Task: estimate the r2SCAN on r2SCAN+rVV10 geometries result for a surface F atom (bonded to Al; accepting an H bond from Cl; 0.4 Å above the adsorbate-free surface's top heavy atom) beside intact adsorbed HCl on F/a-Al2O3 at 7.2 F atoms nm⁻² (coverage 0.90 per nm²) (remark: one small patch, and a learned potential made the glass; the surface is metastable, as it has a lower form; a bond of the surface opens).
Answer: initial-state Bader charge of F (no core hole) -0.82 e and Bader charge on core-ionised F, counting the hole's positive charge -0.01 e

Task: estimate the r2SCAN on r2SCAN+rVV10 geometries result for an F atom (bonded to Si of the surface; F-surface Si 1.57 Å) of reacted NF3 (split into FNO (with O from the slab, with no bond to the surface) and 2 × F (on Si)) on dried amorphous SiO2, with strained, exposed Si and 1.4 free OH per nm² (coverage 0.69 per nm²) (remark: one small patch, and a learned potential made the glass; the surface is metastable, as it has a lower form; other products may be lower).
Answer: initial-state Bader charge of F (no core hole) -0.83 e, Bader charge on core-ionised F, counting the hole's positive charge 0.00 e and Bader electron gain ΔN of the adsorbate in response to core ionization (overestimates the transferred charge) 0.17